First-principles data

Within OFR2, Se (P3121) (remark: doubtful: it includes the strain energy of another functional's geometry) is found to have an energy relative to the C2/c structure of -82.70 meV/atom.
Within DFT-PBEsol, Cu1 Mg1 Zn1 Zr1 (F4̄3m) is found to have an elastic constant C44 of 73.67 GPa, a Poisson's ratio (Hill average) of 0.277, a longitudinal speed of sound in a polycrystal of 5.277 km/s, a transverse speed of sound in a polycrystal of 2.929 km/s and an elastic Debye temperature of 382.8 K.
aluminum phosphide (AlP) (P4₂/mnm) (biaxially strained by +1.5% in the (100) plane) was studied in RS-DDH, where its computed smallest direct gap equals 2.436 eV. Measurements on unstrained AlP (F-43m) find a smallest direct gap of 3.6 eV (298 K, at zone centre).
Mg4CdZnO6 (P-3m1) was studied in mBJ, where its computed smallest direct gap equals 3.704 eV.
La1 N2 Ta1 Te1 (P4mm) was studied in DFT (r2SCAN), where its lowest optical phonon at the zone centre (negative if imaginary) equals -28.38 cm⁻¹.
Within DFT-PBEsol, Cs1 Sb1 Sr1 (P4/nmm) (remark: without LO-TO splitting) is found to have a highest zone-center phonon frequency of 136 cm⁻¹.
S4 Si1 Zn2 (Fd3̄m) was studied in DFT-PBEsol (remark: doubtful), where its mean electronic relative permittivity equals 8.620 and its long-wavelength refractive index (mean over directions) equals 2.936.
Within DFT (r2SCAN), ordered Ga₀.₅Al₀.₅P (P4̄m2) (biaxially strained by -0.5% in the (001) plane) (remark: without LO-TO splitting) is found to have a highest zone-center phonon frequency of 442 cm⁻¹.